{"formula": "PtSbAs", "sg": "No. 29", "xc": "r2SCANh", "computed band gap [eV]": 0.5}